First-principles data

| formula | symmetry | system | functional | remark | result |
|---|---|---|---|---|---|
| monoclinic hafnium dioxide | - | indium-nitrogen pair (In_Hf–N_O), lowest-energy configuration for each charge state | r²SCAN | not checked against measurements | ΔV_rel (q = +3, E_F = E_V) 10.1 Å3; relaxation volume of the defect with charge +3, electron chemical potential at the CBM 12.7 Å3 |
| reaction in water of the HF₂⁻ anion with the silicon nitride model compound Si(NH₂)₂(OH)-NHSiH₃ to break the Si–N bond | - | 4 additional explicit H₂O, etchant at 1 mol L⁻¹, associative reaction path | LC-ωPBE-D3(BJ)/SMD//B3LYP-D4 | this method missed its lab check | relative Gibbs energy of the post-reaction complex (25 °C, separated reactants as zero) -19.6 kJ mol⁻¹ |
| an As dangling bond (backed by two Ga and one As) near the interface of Al2O3 on As-terminated GaAs(001) | - | 1.2 Å into the GaAs from interface 1, the upper As-terminated (001) face of GaAs against Al2O3, total charge 0, reaction: As-H → bare As + H in a nearby bond | r2SCAN + harmonic transition-state theory | one path at one site in one model; only H's modes are counted; no tunnelling; not checked against measurements | k_H/k_D for the forward reaction at 125 °C 1.9; k_H/k_D for the forward reaction at 400 °C 1.6 |
| Si DB (N_3 back-bonds) with added F, Si₃N₄ on polar Al₀.₂₅Ga₀.₇₅N, near-interface | - | Si₃N₄/Al₀.₂₅Ga₀.₇₅N interface #2 (N-polar, (0001̄)), 1.0 Å on the amorphous Si₃N₄ side | HSE06 | one site in one model | total spin magnetisation in charge state +2 0.00 Bohr magnetons; nearest-neighbour distance of the F atom (F–Si), q = +2 1.603 Å; IAO charge of the F atom, charge state +2 -0.52 e |
| cubic ScAl | Pm3̄m, #221 | freestanding (110) thin film (t = 0.95 nm), 4-atomic-layer film with current flowing along [001] at 300 K | RPBE on rescaled r2SCAN geometries | not checked against measurements | ballistic conductance per unit width 5.42 G₀/nm; ballistic conductance per unit cross-sectional area 0.435 ×10¹⁵ S/m²; (G_bal/A)/(G_bal/A)_bulk 1.15; conductivity ratio σ/σ_bulk assuming equal, constant relaxation times 0.923 |
| the reaction CH2CHCH(CH2)O* → CH2CHCHCH2* + O* on Rh(100) | - | - | harmonic transition-state theory on rev-vdW-DF2 | this method missed its lab check on barriers | log10 of the forward rate coefficient in s⁻¹ at 200 °C 7.0; log10 of the forward rate coefficient in s⁻¹ at 300 °C 8.2; log10 of the forward rate coefficient in s⁻¹ at 400 °C 9.0; common logarithm of the rate constant of the back reaction in s⁻¹ per site, at 300 °C and unit coverages -0.5 |
| wurtzite aluminium nitride | - | scandium-nitrogen pair (Sc_Al–Nᵢ), charge 0, spin 1/2, about Cs symmetry, nucleus: Al with 4 N at 1.81 to 1.87 Å, 1.81 Å from the atom with the most spin, mean of 2 alike | HSE06 | the isotropic part lacks core polarization | ²⁷Al Fermi contact coupling A_iso 40.6 MHz; axial part b of the aluminum-27 hyperfine interaction (A∥ = A_iso + 2b) 6.19 MHz |
| transition state for protolytic elimination of HI from TaI₅ + (CH₃)₂NNH₂ to form Ta(CH₃N(CH₃)NH)I4 in the gas phase | - | step 1 of 2 along the singlet reaction coordinate | ωB97X-D3(BJ) | - | imaginary frequency magnitude 65 cm^-1; total Hirshfeld charge of the reactant 1 fragment -0.40 e |
| cubic indium monophosphide | F4̄3m, #216 | Si_P substitutional defect at a 90° Shockley partial with In core, Burgers vector 1/6⟨112⟩, line along ⟨110⟩, glide plane (111), core structure: glide set, with the double-period reconstruction, one defect per 16.7 Å of line | r²SCAN | - | nearest-neighbour distance of Si in the bulk, charge state -1 2.53 Å; q_Löwdin(Si), bulk, defect charge -1 -0.29 e |
| the reaction CH3OH* → CH3O* + H* on Ru(10-15) precovered with 8.9 O per nm² | - | 1.35 nm² cell | optB88-vdW//rev-vdW-DF2 | the same calculation in rev-vdW-DF2 missed its lab check on clean surfaces' barriers; the layer rearranges into a higher form than its reference, and a lower one may exist; the search may have missed a lower arrangement of the layer; any barrier to entering the layer is left out | apparent activation barrier, referenced to the gas-phase reactant 0.25 eV |
| gas-phase ligand-exchange reaction WH₂Cl₄ + SiH₄ → WH₃Cl₃ + SiH₃Cl | - | - | transition-state theory with Eckart tunneling on ωB97M-V//ωB97X-D3(BJ) | not checked against measurements; a lower saddle may exist | log10 of the reaction efficiency k/k_coll at 100 °C in the high-pressure limit -8.7; log10 of the reaction efficiency k/k_coll at 200 °C in the high-pressure limit -7.9; log10 of the reaction efficiency k/k_coll at 300 °C in the high-pressure limit -7.3; log10 of the reaction efficiency k/k_coll at 400 °C in the high-pressure limit -6.9 |
| tetragonal strontium titanium oxide | - | zinc on the titanium site, total spin moment of 0 μB in the 0 charge state and 1 μB in the -1 charge state | DD-r2SCAN | one charge is never the lowest (negative U); one vibration describes it poorly; depends on the cell's size; may include a distortion of the host itself; from an extrapolated curve; such values missed their lab check | S (q = 0, from the q = -1 geometry) 48; S (q = -1, from the q = 0 geometry) 140 |
| MoSi2 | I4/mmm | S trapped at a vacancy of Mo | PBEsol on rescaled r2SCAN geometries | not checked against measurements | log10 of the vacancy-to-host-atom ratio at which half of the sulfur is trapped at 100 °C -65.1; log10 of the vacancy-to-host-atom ratio at which half of the sulfur is trapped at 400 °C -36.3; log10 of the vacancy-to-host-atom ratio at which half of the sulfur is trapped at 800 °C -23.0 |
| hexagonal La₂O₃ with a bare (0001) surface | - | surface O atom (bonded to 3 La, and to Mo of the adsorbate; 0.3 Å above the adsorbate-free surface's top heavy atom) beside intact adsorbed MoO2Cl2, surface concentration Γ = 0.83 nm⁻² | PBEsol ΔSCF on r2SCAN+rVV10 geometries | its lab check passed, but had no case like this; the substrate's O line converged slowly; a little less sure, as it converged slowly | O 1s binding energy shift relative to the substrate peak 1.63 eV |
| otherwise H-covered Ge(001) with a (2×1) reconstruction | - | reaction B2H6(g) → BH3* + BH3(g) (dissociative adsorption; one BH3 stays on the B atom) at the two atoms of one dimer (bare Ge and bare B), periodic surface cell, 2.56 nm² | r2SCAN+rVV10 | not checked against measurements | net reaction energy including product desorption, from separated reactants to separated products 0.07 eV |
| zinc-blende GaAs | F-43m | interstitial Ir, in its lowest form at each charge | DD-r2SCAN | - | (−/0) level relative to the valence band maximum 1.04 eV; pressure coefficient of ε(0/-1) − E_V -5 meV/GPa; d(E_C − E_T)/dp, 0/-1 level 119 meV/GPa |
| ZnO | P63mc | wurtzite structure, in uniaxial strain normal to (0001), lateral lattice held | r²SCAN | - | tension-positive in-plane direct stress along [21̄1̄0] at the highest stress reached 7.66 GPa; in-plane normal stress component orthogonal to [21̄1̄0] at the stress maximum (positive if tensile) 7.66 GPa; shortest Zn–O bond length at peak stress among bonds present in the unstrained crystal 2.02 Å; length of the longest original Zn–O bond at the stress maximum 2.21 Å |
| α-quartz silicon(IV) oxide | P3₂21, #154 | hafnium-zirconium pair (Hf_Si–Zr_Si), charge +1, spin 1/2, about C1 symmetry, nucleus: Hf with 4 O at 1.90 to 2.08 Å, part of the defect, 2.08 Å from the atom with the most spin | HSE06 | the isotropic part lacks core polarization | principal component of A(¹⁷⁷Hf) with the smallest absolute value -17.4 MHz; ¹⁷⁷Hf HFC principal value A_ii (second largest in magnitude) -29.7 MHz; largest-magnitude principal value of the ¹⁷⁷Hf hyperfine tensor -31.2 MHz |
| aqueous SiH(GeH₃)₂-OH + F⁻ reaction (Si–O cleavage, SiGe cluster model) | - | 3 additional explicit H₂O, etchant at 1 mol L⁻¹, associative reaction path | r2SCAN-D4/SMD//B3LYP-D4 | this method missed its lab check; rough, as its top isn't a saddle | overall free-energy barrier ΔG‡ (25 °C, largest climb from the reactants or any earlier minimum) 82.9 kJ mol⁻¹; log10 of the Eyring rate constant per bond (s⁻¹) at 25 °C and 1 M etchant -1.7 |
| SiH₄ on Ir(211) with 14.6 preadsorbed F atoms per nm² | - | cell cross-section 1.09 nm^2 | rev-vdW-DF2 | the layer rearranges into a lower form than its reference; it may split as it lands | d_min(Si–Ir), adsorbate Si to surface Ir 2.73 Å; d_min(H–Ir), adsorbate H to surface Ir 1.65 Å; maximum Si-H bond length within the adsorbate 1.72 Å |
| second transition state in the aqueous cleavage of the Si-H bond of Si(OH)3-H by water (helped by NH3) | - | 3 further explicit waters, etchant at 1 mol/L, associative path; at this point: Si-H breaks | B3LYP-D4/C-PCM | - | Si-H bond distance (bond to the leaving group) 2.238 Å; imaginary frequency magnitude 320 cm^-1 |
| amorphous Ga2O3 | - | H atom (neighbours Ga at 1.59 Å (which has 4 O), Ga at 2.01 Å (4 O); nearest O at 2.35 and 2.37 Å) at an O vacancy holding one H (charge -1; as H on metal; the missing O was bonded to 3 Ga; nearest metals Ga at 1.5 Å, Ga at 1.7 Å, Ga at 2.0 Å, Ga at 3.1 Å and Ga at 3.3 Å) | LAK on r2SCAN geometries | such values missed their lab check, which had only other elements; a learned potential made the glass; metals trap two of the electrons | nuclear quadrupole coupling constant C_Q of ²H 0.060 MHz; quadrupolar asymmetry 0.48 |
| 4H-carborundum | - | arsenic-chlorine pair (As_Si–Cl_C), on the hexagonal C and hexagonal Si sites, net moment 0 μB at charge 0 and 1 μB at charge -1 | r2SCAN + one-dimensional multiphonon theory with HSE06 coupling | a lower electronic state was found; depends on the cell's size; one charge would lose its carrier to a band; such values missed their lab check badly, and real capture can be far faster | direct non-radiative multiphonon capture cross-section for electrons at 300 K, defect initially in charge state 0 1.2e-17 cm² |
| bare GaN(10-10) | - | reaction Si2Cl6 → SiCl3* + SiCl3* (dissociative adsorption; SiCl3 = trichlorosilyl), slab area 0.99 nm² per cell | r2SCAN+rVV10 | - | vacuum-referenced highest occupied level of the unreacted slab -5.87 eV; vacuum-aligned lowest empty level of the slab before the surface reaction -3.95 eV; slab HOMO energy vs. vacuum after reaction (any gas-phase product removed) -5.94 eV; lowest unoccupied energy level of the product slab with respect to vacuum, without any gaseous by-product -3.97 eV |